{"compound": "Ti diffusion along the Σ17 (530)[001] symmetric tilt grain boundary in bcc Mo", "method": "r²SCAN", "remark": "this method missed its lab check; may depend on the cell's width", "Em(Ti_i) along [3-50], interstitial or interstitialcy [eV]": 1.93}